Relaxed structures from a DFT study of interstitial O near the interface of Al2O3 on Al0.25Ga0.75N(0001)

They can include metastable forms and reference structures, such as a clean host or a free molecule. Learned potentials proposed many of the starting structures, and made any amorphous part.

A periodic cell (Al142Ga112H8N150O159, charge +1, net moment 1 μB), relaxed in HSE06:
571
Lattice="11.037 11.47 0 -11.92 11.47 0 -0.3357 -0.4538 23.5157" pbc="T T T"
N -8.463 12.348 0.001
N 3.055 12.352 0.014
N 5.132 14.649 0.046
N 2.492 3.995 0.105
N -0.55 4.796 0.109
N -3.647 5.5 0.071
N 0.802 10.091 0.068
N 2.091 15.47 0.119
N -0.963 16.269 0.118
N -4.077 16.96 0.074
N 0.346 21.559 0.058
N 0.334 1.679 0.2
N 4.709 6.286 0.213
N -4.563 8.602 0.193
N 6.916 8.581 0.197
N -0.073 13.15 0.201
N -3.187 13.881 0.162
N 8.27 13.868 0.153
N 4.266 17.764 0.206
N 1.73 7.081 0.284
N -1.444 7.848 0.33
N -7.534 9.337 0.256
N 3.944 9.325 0.256
N -2.368 10.934 0.342
N 9.104 10.918 0.327
N -5.385 11.649 0.339
N 6.091 11.627 0.319
N 1.295 18.555 0.283
N -1.884 19.315 0.323
Ga -4.642 15.171 0.513
Ga -1.019 3.008 0.748
Ga 4.271 4.466 0.744
Ga -8.931 10.617 0.75
Al -6.788 12.915 0.701
Al 4.736 12.927 0.724
Ga -9.765 13.646 0.714
Ga 1.76 13.649 0.717
Ga -1.418 14.482 0.736
Ga 6.9 15.192 0.686
Ga 1.194 5.258 0.794
Ga -1.921 6.003 0.805
Ga -4.946 6.769 0.78
Ga 2.569 10.623 0.758
Ga -0.516 11.339 0.807
Ga 3.882 15.938 0.765
Ga 0.791 16.729 0.803
Ga -2.343 17.473 0.801
Ga -5.382 18.221 0.788
Al 3.047 19.049 0.847
Ga -0.089 19.823 0.845
Ga -0.977 22.806 0.805
Al 3.482 7.572 0.85
Ga 0.351 8.353 0.851
Ga -2.817 9.095 0.897
Ga 8.661 9.092 0.9
Al -5.819 9.842 0.865
Al 5.661 9.832 0.86
Al -3.635 12.205 0.891
Al 7.835 12.188 0.88
N -5.014 15.042 2.439
N -0.983 2.973 2.705
N 4.177 4.523 2.707
N 1.18 5.321 2.749
N -4.962 6.809 2.737
N 3.397 7.559 2.74
N 5.656 9.891 2.749
N -8.955 10.644 2.713
N 2.556 10.668 2.723
N -6.838 12.789 2.655
N 4.743 12.863 2.672
N -9.801 13.634 2.698
N 1.763 13.638 2.696
N -1.275 14.43 2.706
N 6.951 15.202 2.689
N 3.882 15.967 2.727
N 2.964 19.038 2.736
N -1.89 6.022 2.761
N 6.537 6.779 2.755
N 0.388 8.31 2.794
N -2.757 9.089 2.816
N 8.721 9.09 2.821
N -5.814 9.905 2.755
N -0.518 11.37 2.757
N 10.934 11.367 2.751
N -3.657 12.179 2.794
N 7.796 12.154 2.76
N 0.821 16.78 2.761
N -2.229 17.539 2.758
N -0.029 19.789 2.788
Ga 2.445 3.988 3.344
Ga -7.615 9.372 3.343
Ga 3.867 9.363 3.35
Al -5.434 11.67 3.337
Al 6.063 11.654 3.339
Al -8.546 12.36 3.334
Al 3.03 12.393 3.337
Ga -6.616 14.584 3.325
Ga 5.198 14.665 3.319
Ga 2.127 15.45 3.345
Ga 0.333 1.695 3.353
Ga -0.568 4.752 3.38
Ga -3.662 5.507 3.358
Ga 4.743 6.273 3.358
Al 1.672 7.045 3.373
Ga -1.412 7.801 3.38
Ga -4.53 8.582 3.405
Ga 6.944 8.595 3.412
Ga 0.82 10.106 3.399
Ga -2.293 10.861 3.391
Ga 9.153 10.894 3.395
Ga 0.019 13.141 3.357
Ga -2.925 13.831 3.401
Ga 8.279 13.948 3.354
N -4.122 15.268 3.431
Ga -0.935 16.235 3.385
Ga 4.312 17.759 3.352
Al 1.252 18.524 3.374
Ga -1.81 19.325 3.388
Ga 0.354 21.587 3.4
Ga -3.95 17.19 3.483
N -5.388 11.675 5.241
N 6.081 11.656 5.241
N -6.361 14.673 5.244
N 0.299 1.722 5.312
N -2.703 2.479 5.314
N 2.509 3.98 5.296
N -0.567 4.708 5.341
N -3.674 5.549 5.313
N -6.684 6.321 5.311
N 4.797 6.316 5.315
N 1.662 7.034 5.274
N -1.441 7.835 5.333
N -7.639 9.396 5.297
N 3.841 9.387 5.301
N -10.655 10.133 5.346
N 0.832 10.123 5.345
N -2.289 10.83 5.346
N 9.17 10.844 5.348
N -8.534 12.362 5.254
N 2.976 12.364 5.256
N -0.098 13.181 5.316
N 5.202 14.689 5.279
N 2.108 15.447 5.299
N -0.998 16.167 5.348
N 1.225 18.509 5.276
N -1.867 19.328 5.341
N -4.488 8.571 5.358
N 6.984 8.588 5.362
O -2.974 13.841 5.394
N -4.071 17.136 5.402
Ga -4.576 15.284 5.704
Ga 2.078 2.193 5.947
Al -0.984 2.96 5.949
Ga -4.066 3.738 5.919
Ga 4.273 4.524 5.898
Ga -1.883 6.025 5.926
Al -4.95 6.81 5.912
Al 6.512 6.858 5.95
Ga -8.046 7.586 5.918
Ga 3.423 7.586 5.917
Ga 0.349 8.324 5.94
Al -2.737 9.069 5.936
Al 8.737 9.096 5.939
Ga -5.853 9.866 5.913
Ga 5.628 9.886 5.921
Al -8.935 10.632 5.931
Al 2.558 10.631 5.929
Ga 7.844 12.155 5.929
Ga -6.771 12.892 5.912
Ga 4.743 12.905 5.905
Ga 3.885 15.982 5.894
Ga -0.082 19.81 5.949
Ga -0.095 -0.078 5.967
Ga 1.2 5.259 5.957
Ga -0.508 11.381 5.975
Ga -3.64 12.039 5.978
Ga 1.688 13.661 5.957
Al -1.321 14.427 5.997
Ga 0.798 16.729 5.955
Ga -2.268 17.532 5.975
N -4.47 15.163 7.73
N 4.267 4.501 7.83
N -4.942 6.814 7.799
N 6.523 6.822 7.822
N -2.721 9.104 7.829
N 8.757 9.102 7.834
N -8.909 10.612 7.828
N 2.57 10.611 7.829
N -6.76 12.917 7.849
N 3.834 15.971 7.834
N -0.055 -0.047 7.924
N 2.057 2.231 7.922
N -0.98 2.909 7.86
N -4.039 3.706 7.871
N 1.248 5.23 7.93
N -1.861 6.016 7.866
N -8.041 7.629 7.869
N 3.43 7.627 7.869
N 0.349 8.319 7.888
N -5.889 9.885 7.858
N 5.587 9.884 7.867
N -0.492 11.421 7.926
N -3.628 12.175 7.888
N 7.845 12.18 7.887
N 4.723 12.921 7.856
N 1.626 13.701 7.929
N -1.402 14.378 7.869
N 0.819 16.7 7.928
N -2.279 17.49 7.894
N -0.086 19.791 7.894
Ga -6.716 6.303 8.418
Ga 4.752 6.304 8.424
Ga -4.514 8.622 8.442
Al -3.174 13.939 8.427
Ga -6.272 14.715 8.399
Ga 5.19 14.71 8.444
Ga -4.077 16.983 8.425
Al 0.329 1.693 8.547
Al -2.729 2.454 8.463
Al 2.57 3.972 8.483
Ga -0.574 4.721 8.511
Ga -3.637 5.527 8.472
Ga 1.679 7.055 8.513
Ga -1.417 7.794 8.512
Ga 6.965 8.631 8.452
Al -7.619 9.384 8.472
Al 3.86 9.381 8.473
Ga -10.666 10.101 8.544
Ga 0.819 10.092 8.545
Ga -2.268 10.881 8.517
Ga 9.197 10.892 8.506
Ga -5.425 11.666 8.511
Ga 6.063 11.669 8.509
Ga -8.528 12.397 8.513
Ga 2.964 12.393 8.519
Al 2.141 15.444 8.487
Ga -0.995 16.198 8.527
Ga 1.245 18.53 8.515
Ga -1.854 19.278 8.524
Al -0.096 13.156 8.561
N -2.7 2.475 10.345
N -6.705 6.283 10.336
N 4.77 6.281 10.337
N -3.143 13.956 10.31
N -6.304 14.748 10.343
N 2.655 3.982 10.39
N -3.665 5.541 10.419
N -4.536 8.705 10.373
N 6.944 8.705 10.38
N -7.618 9.42 10.366
N 3.857 9.416 10.369
N 5.166 14.744 10.378
N 2.216 15.453 10.395
N -4.105 17.003 10.386
N 0.306 1.686 10.496
N -0.601 4.702 10.479
N 1.696 7.031 10.484
N -1.414 7.764 10.456
N -10.623 10.048 10.506
N 0.855 10.046 10.507
N -2.259 10.889 10.454
N 9.219 10.888 10.451
N -5.452 11.683 10.464
N 6.023 11.681 10.469
N -8.548 12.367 10.478
N 2.929 12.364 10.485
N -0.133 13.154 10.501
N -1.034 16.171 10.484
N 1.259 18.503 10.485
N -1.853 19.237 10.464
Ga -4.071 3.72 10.922
Ga 1.237 5.202 10.894
Ga 6.511 6.866 10.949
Ga -4.512 15.194 10.91
Ga 0.803 16.675 10.901
Al -1.019 2.936 11.046
Al 4.39 4.562 10.977
Ga -4.97 6.871 10.963
Ga -7.976 7.603 10.975
Ga 3.498 7.6 10.976
Ga -2.728 9.11 11.008
Ga 8.751 9.114 11.01
Al -5.879 9.913 10.991
Al 5.598 9.911 10.991
Ga -3.631 12.176 11.044
Ga -6.792 12.996 11.017
Ga 4.686 12.988 11.034
Al -1.462 14.406 11.039
Al 3.948 16.036 10.991
Ga 2.086 2.234 11.069
Al -8.92 10.606 11.112
Al 2.558 10.603 11.117
Ga 7.844 12.164 11.06
Ga 1.649 13.704 11.076
Ga -1.938 6.014 11.176
Ga 0.343 8.256 11.152
Ga -11.975 11.29 11.188
Ga -0.493 11.288 11.194
Ga -2.382 17.482 11.163
Ga -0.095 19.73 11.155
H -3.576 12.234 12.582
H 7.885 12.192 12.599
O 1.157 4.989 12.722
O 6.611 7.342 12.716
O -4.867 7.356 12.724
O -6.14 9.912 12.729
O 5.339 9.903 12.73
O -4.583 14.837 12.739
O -7.178 16.227 12.744
O 0.723 16.461 12.726
O -7.592 7.484 12.774
O 3.885 7.478 12.774
O -2.399 8.963 12.826
O -7.178 13.498 12.834
O 4.295 13.497 12.847
O 6.895 14.837 12.752
O 4.301 16.235 12.755
O -2.842 20.429 12.828
O -1.072 2.977 12.871
O -8.883 10.79 12.906
O 2.598 10.787 12.912
O -1.517 14.447 12.862
O 1.88 2.428 12.989
O -2.471 6.115 13.007
O -0.234 10.728 12.994
O 1.435 13.899 12.993
O -2.913 17.578 12.997
O -0.678 22.197 12.991
O 0.241 7.873 13.05
O -0.198 19.343 13.052
Al -3.311 7.65 13.562
Al -6.225 14.854 13.623
Al 5.251 14.854 13.631
Al -3.753 19.113 13.555
Al 0.512 3.562 13.669
Al -6.146 8.297 13.696
Al 5.333 8.286 13.692
Al -3.165 14.313 13.745
Al 0.066 15.036 13.67
Al -2.722 2.847 13.752
Al 4 6.035 13.794
Al 0.839 6.37 13.788
Al -7.311 10.735 13.834
Al 4.173 10.726 13.834
Al 3.559 17.514 13.8
Al 0.4 17.841 13.791
Al -1.336 20.664 13.949
Al -0.893 9.194 13.952
Al -8.589 13.628 13.979
Al 2.884 13.631 13.988
Al -10.336 11.153 14.192
Al 1.146 11.154 14.198
O -0.365 5.355 14.598
O 2.416 6.165 14.647
O -3.223 12.743 14.621
O 8.253 12.746 14.625
O -0.804 16.817 14.592
O 6.975 8.554 14.749
O 1.976 17.64 14.65
Al -2.145 5.704 14.796
O -4.503 8.563 14.755
O -6.371 11.874 14.812
O 5.104 11.869 14.814
O -7.761 14.992 14.843
O 3.713 14.997 14.848
Al -2.585 17.168 14.787
O -6.365 6.784 14.914
O 5.114 6.772 14.909
O -7.227 9.307 14.865
O 4.255 9.299 14.866
O -1.88 7.601 14.989
O -8.812 12.154 14.99
O 2.659 12.158 14.998
O -2.891 15.419 15.046
O -2.321 19.061 14.984
O 0.446 0.796 15.07
O -2.452 3.954 15.052
O 0.752 9.646 15.126
O -1.993 10.193 15.119
O 9.485 10.191 15.118
O 0.003 12.266 15.074
O -5.217 14.378 15.074
O 6.255 14.378 15.084
O 0.309 21.115 15.122
Al -1.748 11.915 15.265
Al 9.73 11.914 15.262
O 0.844 3.351 15.402
Al -4.868 12.552 15.432
Al 6.607 12.55 15.434
O 0.4 14.818 15.403
O -3.952 5.852 15.534
O -4.391 17.316 15.53
Al -3.463 9.542 15.841
Al 8.013 9.537 15.836
Al -4.961 7.24 16.008
Al 6.517 7.233 16.004
Al -3.975 4.138 16.182
Al -4.413 15.604 16.178
Al -0.118 4.742 16.329
Al -0.557 16.207 16.328
Al 2.361 6.345 16.417
O -4.201 11.01 16.407
O 7.273 11.003 16.402
Al -7.4 12.222 16.353
Al 4.075 12.218 16.354
Al 1.921 17.814 16.421
Al 0.549 1.932 16.557
Al -7.445 9.025 16.552
Al 4.035 9.023 16.554
Al 0.11 13.397 16.561
Al -7.568 15.323 16.586
Al 3.913 15.324 16.591
O -8.959 8.096 16.729
O 2.519 8.096 16.729
O -1.167 1.287 16.78
O -1.729 5.691 16.822
Al 0.993 9.103 16.774
O -1.608 12.752 16.787
O -2.168 17.153 16.816
Al 0.548 20.568 16.769
O 0.746 6.14 16.867
Al -1.831 7.471 16.908
O 0.303 17.609 16.862
Al -2.274 18.933 16.902
O -3.487 8.174 16.981
O -5.762 12.805 17.03
O 5.712 12.796 17.033
O -3.929 19.638 16.976
O -8.102 13.73 17.137
O 3.377 13.729 17.137
O -6.165 7.946 17.224
O 5.313 7.938 17.221
O -5.988 15.877 17.228
O 5.489 15.885 17.231
O 3.271 5.109 17.288
O -0.668 8.773 17.303
O -7.521 10.656 17.295
O 3.952 10.654 17.297
O 2.829 16.578 17.294
O -1.113 20.235 17.298
O -0.209 3.414 17.554
O -0.646 14.881 17.558
O -2.991 3.704 17.669
O -3.427 15.17 17.666
Al 6.722 11.745 17.925
Al -4.755 11.754 17.927
Al -1.873 2.383 17.951
O -10.412 12.804 18.005
O 1.067 12.8 18.009
Al -2.309 13.853 17.955
O -9.919 9.798 18.356
O 1.565 9.8 18.365
Al -2.404 5.245 18.557
O 8.043 12.567 18.643
Al -2.835 16.711 18.553
O -3.435 12.572 18.656
Al -8.679 13.695 18.81
Al 2.819 13.701 18.813
O -1.755 7.119 18.865
Al -6.415 7.586 18.945
Al 5.062 7.578 18.941
O -2.197 18.571 18.859
Al -1.202 9.205 18.974
Al -6.036 16.012 19.044
Al 5.442 16.018 19.049
Al -1.644 20.68 18.966
O -5.579 10.711 19.091
O 5.899 10.697 19.085
Al -10.407 11.378 19.092
Al 1.079 11.381 19.103
O 2.096 3.596 19.217
Al 2.919 5.221 19.241
O -2.796 10.018 19.229
O 8.678 10.01 19.225
Al -7.399 10.567 19.207
Al 4.08 10.563 19.21
O -0.634 10.92 19.184
O 1.662 15.06 19.225
Al 2.482 16.69 19.244
O -1.084 22.394 19.166
Al 0.265 3.364 19.334
O 4.644 5.914 19.302
O -7.743 8.731 19.267
O 3.737 8.724 19.266
Al -0.165 14.826 19.338
O 4.204 17.394 19.307
O 1.676 6.562 19.362
O 1.237 18.033 19.356
O -0.934 2.063 19.48
O -0.849 4.844 19.503
Al 1.939 8.364 19.529
O -8.533 11.981 19.461
O 2.954 11.991 19.473
O -1.372 13.531 19.487
O -7.136 14.657 19.533
O 4.338 14.668 19.531
O -1.279 16.306 19.51
Al 1.496 19.836 19.524
O -3.959 5.125 19.575
Al -2.076 11.856 19.564
Al 9.396 11.86 19.563
O -4.395 16.583 19.569
Al -0.192 6.574 19.696
Al -4.376 9.612 19.734
Al 7.101 9.597 19.729
Al -0.629 18.042 19.691
O -4.997 8.024 19.818
O 6.482 8.007 19.815
O 0.111 8.43 19.965
O -0.333 19.898 19.954
O -10.356 11.113 21.006
O 1.139 11.121 21.022
O 0.523 3.527 21.212
O 3.04 5.031 21.178
O -7.507 10.532 21.192
O 3.978 10.523 21.189
O 6.256 13.463 21.224
O 0.1 14.99 21.225
O 2.595 16.511 21.176
O -9.441 8.585 21.346
O 2.041 8.583 21.35
O -2.632 11.996 21.296
O 8.834 11.994 21.29
O -5.206 13.5 21.256
O -8.561 13.659 21.392
O 2.959 13.669 21.43
Al -6.729 14.321 21.395
Al 4.773 14.325 21.412
O 5.34 16.147 21.427
O -6.132 16.152 21.426
O -2.567 3.764 21.475
Al -3.904 5.047 21.512
O -0.678 6.287 21.46
O -4.253 9.682 21.507
O 7.221 9.666 21.502
Al -8.764 11.837 21.532
Al 2.741 11.84 21.542
O -2.987 15.24 21.48
Al -4.336 16.516 21.486
O -1.111 17.76 21.459
O -3.475 6.845 21.612
O -6.666 7.56 21.607
O 4.813 7.551 21.608
O -1.464 9.198 21.639
Al 0.469 9.516 21.628
O -3.911 18.307 21.608
O -1.909 20.665 21.624
Al 0.018 20.982 21.621
Al 2.215 3.549 21.733
Al -0.909 4.464 21.702
Al 1.796 15.023 21.745
Al -1.328 15.94 21.702
Al -4.866 7.996 21.758
Al 6.612 7.984 21.76
Al -3.575 13.509 21.759
Al 7.872 13.504 21.77
Al 4.461 5.807 21.854
Al -7.819 8.924 21.9
Al 3.663 8.918 21.902
Al 4.018 17.283 21.851
Al -1.862 7.459 22.017
Al -2.738 10.395 22.033
Al 8.733 10.391 22.022
Al -2.302 18.93 22.011
H -0.012 1.203 22.696
H -0.405 12.665 22.698
H 1.368 6.656 22.78
H -5.671 11.17 22.831
H 5.785 11.153 22.81
H 0.932 18.125 22.779
N -6.758 14.181 23.486
